Simulation summary

According to PBE0-D3(BJ)/SMD//B3LYP-D4 with no outer waters, aqueous complex formation ([Ni(H₂O)₆]^2+ + C₄H₂O₄^2- = [Ni(C₄H₂O₄)(H₂O)₅] + H₂O) (ligand, in any protonation state: maleate) (remark: the same calculation in ωB97M-V/SMD missed its lab check; the method's mean absolute error on like measurements is 8.8 log units) has a log10 of the stability constant at 25 °C of 12.8.
According to r²SCAN+rVV10, an unsupported 6-cation-layer (001) slab cleaved from ferroelectric o-HfO₂ (Pca21) (polar c axis, 1×2 supercell, 3 OH⁻ adsorbed on the positive surface and as many H⁺ on the negative surface per 52 Å² cell) (remark: not checked against measurements) has an average cation Bader charge in cation layer 1 (counted from the positive polar surface) of 2.63 e, an average cation Bader charge in cation layer 2 (counted from the positive polar surface) of 2.66 e, an average cation Bader charge in cation layer 3 (counted from the positive polar surface) of 2.66 e, an average cation Bader charge in cation layer 4 (counted from the positive polar surface) of 2.66 e, an average cation Bader charge in cation layer 5 (counted from the positive polar surface) of 2.65 e and an average cation Bader charge in cation layer 6 (counted from the positive polar surface) of 2.63 e.